DFT results

NiCl2(10-14) with one added NiCl2 unit, reaction Ni* + 2 Cl* + 2 H(Me2amd)(g) → Ni(Me2amd)2(g) + 2 HCl(g) (Me2amd = N,N'-dimethylacetamidinate) at the added Ni atom (originally bonded to 4 Cl), 1.44 nm² cell
functional: rev-vdW-DF2//r2SCAN+rVV10
remark: r2SCAN+rVV10 missed its lab check on which materials etch; its electronic state is in doubt
overall energy of reaction per atom etched: 0.97 eV

(01-12) facet of InF3, reaction In* + 3 F* + 3 Hacnac(g) → In vacancy + In(acnac)3(g) + 3 HF(g) (acnac = 4-iminopent-2-en-2-olate) at a top In atom (originally bonded to 6 F), surface unit cell of 1.17 nm²
functional: r2SCAN+rVV10
remark: this method missed its lab check on which materials etch
overall energy of reaction per atom etched: 3.86 eV